First-principles data

Al on Pd's site in amorphous Pd80Si20 (mean over sites) was studied in PBEsol on r²SCAN geometries (remark: the same calculation in r2SCAN missed its lab check; a learned potential made the glass; some hops end in hardly any well; some hops differ from the host atom's; sites were chosen for an easy hop of the host's atom), where its activation energy of the vacancy hop relative to Pd's own (barrier difference less binding) equals -0.03 eV.
Pb on Pd's site in amorphous Pd78Cu6Si16 (mean over sites) was studied in RPBE on r²SCAN geometries (remark: the same calculation in r2SCAN missed its lab check; a learned potential made the glass; only 1 site gave a value; sites were chosen for an easy hop of the host's atom), where its activation energy of the vacancy hop relative to Pd's own (barrier difference less binding) equals -0.23 eV.
an W atom occupying an Pd site in amorphous Pd80Si20 (mean across local environments, one per site) was studied in PBEsol on r²SCAN geometries (remark: the same calculation in r2SCAN missed its lab check; a learned potential made the glass; only 2 sites gave a value; sites were chosen for an easy hop of the host's atom), where its activation energy of the vacancy hop relative to Pd's own (barrier difference less binding) equals 0.60 eV.
Tl on Pd's site in amorphous Pd78Cu6Si16 (mean over sites) was studied in r2SCAN meta-GGA (remark: this method missed its lab check; a learned potential made the glass; only 2 sites gave a value; sites were chosen for an easy hop of the host's atom), where its activation energy of the vacancy hop relative to Pd's own (barrier difference less binding) equals -0.33 eV.